| formula | space group | method | result |
|---|---|---|---|
| CeMnCo₄ | F4̄3m, No. 216 | r²SCAN | cell volume per atom 14 Å3/atom |
| (101̄3)-oriented Hf₂Nb₂Mn₆GaAl surface | P3m1, No. 156 | r²SCAN | specific surface energy 2.2 J m⁻² |
| BaVC | P4/nmm, No. 129 | r²SCAN | formation energy per atom -0.3 eV/atom |
| Ti5Te6 | R-3 | r2SCAN+rVV10 | calculated density 6.29 g/cc; E_compound − E_competing phases 22 meV per atom; cohesion energy 4.44 eV/atom; density of states at the Fermi energy 0.72 per eV per atom |